Calculations on a (110)-oriented surface of D022 VNi₃ (NM calculation) with DFT-r2SCAN yield an electron work function of 4.64 eV.
With DFT-r2SCAN, we obtain for a (210)-oriented surface of orthorhombic TaRhP (space group #62) an electron work function of 4.48 eV.
With DFT-r2SCAN, we obtain for a (112̄0)-oriented surface of hexagonal Fe₃InSi₂ (space group #191) an electron work function of 3.95 eV.
Calculations on a (301)-oriented surface of tetragonal Nb₈In (space group #139) with DFT-r2SCAN yield an electron work function of 4.47 eV.
Calculations on a (0001)-oriented surface of rhombohedral In₃Se₄ (space group #166) with r2SCAN+rVV10 yield an electron work function of 5.17 eV.
Calculations on the (221) surface of Nb6AlSn (space group Pm-3) with DFT-r2SCAN yield an electron work function of 3.92 eV.
With DFT-r2SCAN, we obtain for a (101̄0)-oriented surface of rhombohedral LiSc₃Rh₄ (space group #166) an electron work function of 3.61 eV.
Calculations on the (0001) surface of NbMo4 (space group R-3m) with DFT-r2SCAN yield an electron work function of 3.98 eV.
With DFT-r2SCAN, we obtain for a (081)-oriented surface of orthorhombic Zr₅Cu₆ (space group #65) an electron work function of 3.97 eV.
With r2SCAN+rVV10, we obtain for the (111) surface of Zr2NiAs (space group P21/m) (no spin) an electron work function of 3.88 eV.
Calculations on a (110)-oriented surface of tetragonal W₅Ge₃ (space group #140) with DFT-r2SCAN yield an electron work function of 4.70 eV.
Calculations on a (101̄)-oriented surface of monoclinic Sc₅ZrN₆ (space group #12) with DFT-r2SCAN yield an electron work function of 2.40 eV.
Calculations on a (202̄1)-oriented surface of hexagonal KNi₂Ga₉ (space group #189) (NM calculation) with DFT-r2SCAN yield an electron work function of 3.98 eV.
With DFT-r2SCAN, we obtain for a (011̄2)-oriented surface of anti-CdI2-type disilver fluoride an electron work function of 4.93 eV.
Calculations on a (311)-oriented surface of cubic TiMoTc₂ (space group #225) with DFT-r2SCAN yield an electron work function of 3.83 eV.
Calculations on the (112) surface of YCo2B2C (space group I4/mmm) with DFT-r2SCAN yield an electron work function of 3.90 eV.